First-principles data

La$_4$B$_2$O$_5$ (C2/m, #12) was studied in TPSS, where its electronic density of states near the Fermi level (within about 0.4 eV) equals 0.366 states/eV per atom. Within DFT-HSE06, a neutral palladium antisite on the nickel site in ScPdNi$_4$ (F$\bar{4}$3m, #216) (24-atom cell) is found to have an electronic density of states near the Fermi level (within about 0.4 eV) of 0.642 states/eV per atom. Within r2SCAN+rVV10, a neutral copper antisite on the aluminum site in Zr$_3$PdCu$_2$Al$_3$ (P31m, #157) (27-atom cell) is found to have an electronic density of states near the Fermi level (within about 0.4 eV) of 0.610 states/eV per atom. W substituting for Ta (4-fold site) in Ta10Ge5Si (F222) (1 in 20) was studied in r2SCAN+D3(BJ), where its electronic density of states near the Fermi level (within about 0.4 eV) equals 0.389 states/eV per atom. Within BEEF-vdW, a tin substitutional on aluminum (9-fold site) in PdAl$_5$ (I4/mcm, #140) (1 in 40) is found to have an electronic density of states near the Fermi level (within about 0.4 eV) of 0.278 states/eV per atom. Within mBEEF, a bismuth substitutional on tin in Cu$_2$Sn (P4/nmm, #129) (1 in 8) is found to have an electronic density of states near the Fermi level (within about 0.4 eV) of 0.307 states/eV per atom. MgY$_2$ScC (P4/mmm, #123) was studied in r2SCAN-L, where its electronic density of states near the Fermi level (within about 0.4 eV) equals 0.884 states/eV per atom. Within r2SCAN+D3(BJ), Te substituting for Se (site 6 of 7) in Ti2Pt2SSe7 (P3m1) (1 in 21) is found to have an electronic density of states near the Fermi level (within about 0.4 eV) of 0.302 states/eV per atom. Nb$_2$TiVO$_8$ (Cmmm, #65) was studied in SCAN, where its electronic density of states near the Fermi level (within about 0.4 eV) equals 0.322 states/eV per atom, its DOS spin polarization near E$_F$ equals 62.40 % and its maximum spin magnetic moment on a single atom equals 2.083 μB. Os$_4$Ga (I4/m, #87) was studied in DFT-PBEsol, where its electronic density of states near the Fermi level (within about 0.4 eV) equals 0.959 states/eV per atom. A zinc substitutional on cobalt (3-fold site) in Mn$_2$Co$_{21}$B$_6$ (Fm$\bar{3}$m, #225) (1 in 21) was studied in SOGGA11, where its electronic density of states near the Fermi level (within about 0.4 eV) equals 1.275 states/eV per atom, its DOS spin polarization near E$_F$ equals -21.21 %, its net spin magnetisation per cell equals 24.46 μB and its maximum spin magnetic moment on a single atom equals 2.827 μB. Within DFT-r2SCAN, a molybdenum substitutional on niobium (site 3 of 4) in Nb$_4$IrPd$_3$Si$_4$ (Pm, #6) (1 in 8) is found to have an electronic density of states near the Fermi level (within about 0.4 eV) of 0.493 states/eV per atom.